transition-state theory on optB88-vdW//r2SCAN+rVV10 (no better than guessing on published processes) gives the initial uptake of (cyclopentadienyl)tris(dimethylamido)hafnium after the inhibitor butylamine (100 Pa; a layer with a one-molecule gap in each cell wherever it stays) on clean (0001) surface of ruthenium in comparison with amorphous HfO2 bearing 6.7 OH per square nanometer (p_precursor = 10 Pa) (remark: r2SCAN+rVV10 missed its lab check on sticking probabilities; first steps on ideal surfaces, not a film's selectivity; one patch of a glass that a learned potential made; this approach missed its lab check on selectivity; uptake on Ru(0001) may be too high) a log10 uptake rate on Ru(0001) minus log10 uptake rate on HfO2 at 150 °C of 0.0.